First-principles data

AFQMC on cohesion (with the RPA's size correction) predicts that rock-salt CaS [Fm-3m] has a cohesive energy from auxiliary-field quantum Monte Carlo of 4.91 eV atom⁻¹ and a relative correlation contribution to the cohesive energy of 27 %. Measurements on CaS (Fm-3m) find a cohesive energy of 228 kcal/mol (298 K).
AFQMC on cohesion (with the RPA's size correction) gives the calcium cadmium phosphide CaCd2P2 [P-3m1, trigonal] a cohesive energy from auxiliary-field quantum Monte Carlo of 2.83 eV atom⁻¹ and a relative correlation contribution to the cohesive energy of 48.2 %.